Simulation summary

Task: estimate the DFT-r2SCAN result for the hexagonal ScSH(11-20) surface (P-6m2) (t_film = 8.7 Å).
Answer: valence band maximum below the vacuum level 5.40 eV

Task: estimate the DFT-r2SCAN result for Pb substituting for In (site 1 of 4) in In4GaAl2N7 (Cm) (1 in 8).
Answer: energy of substitution 2.45 eV

Task: estimate the DFT (LDA) result for the (001) surface of MgAgF4 (P21/c) (13.5 Å film).
Answer: electronic density of states near the Fermi level (within about 0.2 eV) 0.608 states/eV per atom

Q: What does HISS give for monoclinic BeZn2CdSeTe3 (Cm)?
A: The cell volume per atom is 26.8 Å^3/atom.

Q: What does DFT-r2SCAN give for the (010) surface of TaNbNi2Al4 (Cm) (3.8 Å film)?
A: The surface energy σ is 1.68 J/m2.

Q: What does DFT-HSE06 give for the tetragonal Ta2WC3(001) surface (I4/mmm) (t_film = 19.8 Å) (remark: doubtful)?
A: The WF is 3.88 eV.

Q: What does r2SCAN+rVV10 give for chalcopyrite CuGaTe2 (I-42d)?
A: The computed largest eigenvalue gap in the neighborhood of the Fermi level is 0.709 eV and the computed E_gap (HOMO-LUMO) is 0.709 eV.
Measurements on it find a band gap of 1.2 eV (chalcopyrite, 300 K).

Q: What does DFT-r2SCAN give for Nb(Mo) in trigonal sodium hexachloromolybdate(III) (P-31c) (1 out of 4)?
A: The net spin magnetization integrated over the cell is 11 μB and the largest local magnetic moment (spin contribution) is 2.293 μB.

Task: estimate the DFT-HSE06 result for neutral Vac(Al) (11-fold site) in γ-Cu9Al4 (52-atom simulation cell, Al-rich chemical potentials) (remark: doubtful: it includes the strain energy of another functional's geometry).
Answer: E_f 2.26 eV

Q: What does DFT-PBEsol give for a neutral Au interstitial in Sr2MgAu4Si3 (P-4m2) (40-atom cell)?
A: The largest displacement of a host atom is 0.557 angstrom.

Q: What does HISS give for Pd(Ti) in anatase (titania) (x_Pd = 10%)?
A: The computed largest eigenvalue gap in the neighborhood of the Fermi level is 4.193 eV and the computed E_gap (HOMO-LUMO) is 4.193 eV.
Experimentally, undoped TiO2 (anatase, I41/amd) has a band gap of 3.2 eV (bulk value).

Q: What does DFT-PBEsol give for delafossite PdCoO2?
A: The a is 2.815 angstrom, the unit-cell edge length c is 17.69 angstrom, the calculated density is 8.099 g/cm3, the mean NN distance is 1.912 angstrom and the minimum distance between any two atoms is 1.884 angstrom.
In the lab, PdCoO2 (R-3m) shows a = 2.83, c = 17.743 Å (delafossite).